DFT results

loss of the Cl ligand (Al(acac)Cl* → Al(acac)* + Cl*) over Al/Sc-terminated Al3Sc(111), acac: acetylacetonate by RPBE//rev-vdW-DF2 (remark: an earlier saddle may be higher) => activation barrier from the adsorbed reactant 0.14 eV
amorphous Al2O3 with 7.2×10¹⁴ OH/cm², reaction O-H* + MoCl5 → O-MoCl4* + HCl at a full inhibitor layer of trichloro(propyl)silane (bound by Si(nPr)Cl3 + H* → SiC3H7Cl2* + HCl; 2.7 per nm²), less one molecule per cell,, slab cell with a surface area of 1.11 nm² by optB88-vdW//r2SCAN+rVV10 (remark: not checked against measurements; one patch of a glass that a learned potential made; the slab has a lower form) => transition-state energy (relative to the separated reactants) -0.34 eV, activation barrier (from the adsorbed state) 1.09 eV, shift of the transition-state energy by the inhibitor (inhibited less uninhibited surface, each at its best site) 0.88 eV, reaction energy (from the separated reactants to the adsorbed products) -1.03 eV, reaction energy (from the separated reactants to the separated products) -0.97 eV
amorphous oxide of In and Ga in the atomic ratio 2:1, In atom (with a share of the trapped electrons; neighbours O at 2.12, 2.14, 2.19, 2.36 and 2.64 Å; nearest metal In at 2.84 Å; 1.74 Å from the defect) at an O vacancy (charge 0; the missing O was bonded to 2 In and 1 Ga; nearest metals In at 1.7 Å, In at 1.7 Å, Ga at 2.6 Å, Ga at 3.1 Å and Ga at 3.3 Å) by r2SCAN (remark: not checked against measurements; a learned potential made the glass; it may ionize in a larger cell; with the core hole its sign may differ) => initial-state In 1s binding-energy shift (relative to its element's mean in the defect-free film) -0.09 eV, initial-state In 1s binding-energy shift (relative to the same atom without the defect) 0.54 eV
AlRu [Pm-3m, cubic], [011]-oriented step edge on the aluminum-terminated (100) face, unreconstructed, one layer high, from the vicinal (2 -1 1) surface with terraces 4.2 Å wide, second lowest-energy edge termination in PBEsol at midway chemical potentials, whose least coordinated atom is Al with 4 neighbours, with 1 more Al atom per period than the crystal and its terraces would have by PBEsol => lowering of the step energy by relaxation (per period) -70 meV, number of missing neighbours per period (within 3.09 Å, beyond the terraces') 12, step period 4.21 Å, step height 2.98 Å
the gas-phase dissociation Co(CO)2(NO)(CNMe) → Co(CO)2(CNMe) + NO, CNMe: methyl isocyanide by ωB97M-V//ωB97X-D3(BJ) (remark: not checked against measurements; spin-contaminated) => bond dissociation energy at 0 K 1.64 eV
4H-SiC [P6_3mc, hexagonal], substitutional nickel impurity at the carbon site, at the 2a Wyckoff position, CN = 4 (Si), d_avg = 1.89 Å, growth conditions most favourable for incorporation, Δμ(Ni) = -0.63 eV, Δμ(C) = -0.28 eV, zero = pure element by r2SCAN with HSE06 band edges (remark: not checked against measurements) => formation energy with Fermi level at valence band top (charge +2) 2.00 eV, formation energy with Fermi level at valence band top (charge +1) 3.52 eV, formation energy with Fermi level at valence band top (charge 0) 5.56 eV, formation energy with Fermi level at valence band top (charge -1) 8.36 eV, formation energy with Fermi level at valence band top (charge -2) 11.59 eV, formation energy with Fermi level in mid gap 5.09 eV
the reaction Co(cyclo[C(CHCH3)CHCHCHCH])* → Co* + cyclo[C(CHCH3)CHCHCHCH]* on Al/Co-terminated CoAl(110) by harmonic transition-state theory on optB88-vdW//rev-vdW-DF2 (remark: the same calculation in rev-vdW-DF2 missed its lab check on barriers; the program warned about an electronic state; the barrier may be far too high, as the path may not begin at the reactant's lowest pose) => log10 of the forward rate constant in s⁻¹ (200 °C) 3.9, log10 of the forward rate constant in s⁻¹ (300 °C) 5.5, log10 of the forward rate constant in s⁻¹ (400 °C) 6.6, log10 of the backward rate constant in s⁻¹ (300 °C, per site at unit coverages) 8.7
polar orthorhombic (Pca21) Hf0.5Zr0.5O2 with Mg on 3.12% of the cation sites and compensating vacancies on 1.56% of the O sites, (001) film at -1% biaxial strain, one quasi-random Zr16Hf15MgO63 cell, lowest unconstrained path found for polarization reversal in 32 formula units by r2SCAN+rVV10 (remark: not checked against measurements; the path passes a structure below both polar states) => switching barrier 31.8 meV per formula unit